When gaseous RuBr2(CO) (name: dibromo(carbonyl)ruthenium) is calculated with G0W0@ωB97X-D3(BJ)//ωB97X-D3(BJ) (remark: not checked against measurements), the negative of the energy of occupied level 13 relative to vacuum, counted from the highest, degenerate levels grouped is 13.5 eV, the negative of the energy of occupied level 14 relative to vacuum, counted from the highest, degenerate levels grouped is 16.9 eV, the negative of the energy of occupied level 15 relative to vacuum, counted from the highest, degenerate levels grouped is 16.9 eV, the negative of the energy of occupied level 16 relative to vacuum, counted from the highest, degenerate levels grouped is 19.9 eV, the negative of the energy of occupied level 17 relative to vacuum, counted from the highest, degenerate levels grouped is 23.7 eV and the negative of the energy of occupied level 18 relative to vacuum, counted from the highest, degenerate levels grouped is 35.7 eV. We ran PBE0-D3(BJ)//ωB97X-D3(BJ) on the gas-phase dissociative ionization e⁻ + Te(NH2)(NEt2) → Te(NH2)⁺ + NEt2 + 2 e⁻ (remark: not checked against measurements; a ground state's spin is unsure) and found that its 0 K thermochemical threshold energy is 9.84 eV. When MoO$_{2}$Br$_{2}$* → MoO$_{2}$Br* + Br* on Mo(321) already carrying 10.8 × 10¹⁴ H adatoms/cm² (1.11 nm² cell) is calculated with rev-vdW-DF2 (remark: this method missed its lab check on clean surfaces' barriers; the layer rearranges into a higher form than its reference, and a lower one may exist; the clean surface's value is doubtful), the difference in gas-referenced transition-state energy between the covered and clean surfaces (covered − clean) is 1.46 eV. We ran r2SCAN on r2SCAN+rVV10 geometries on a surface Co atom (bonded to 9 Co, and to Cl of the adsorbate; 0.1 Å above the adsorbate-free surface's top heavy atom; one of 4 alike) beside reacted WOCl4 (split into Cl3OW (on Co) and Cl (on Co)) on adsorbate-free Co (0001) facet (coverage 1.19 per nm²) (remark: other products may be lower) and found that its Bader charge on Co in the ground state is 0.13 e, its final-state Bader charge of Co, including the core-hole charge is 0.00 e, its site-resolved Co spin moment in the electronic ground state is 1.85 μB, its on-site spin magnetic moment μ$_{s}$ of Co (XPS final state, with core hole) is 0.53 μB and its range of initial-state Co 2p3/2 core-level shifts among like atoms (max − min) is 0.06 eV.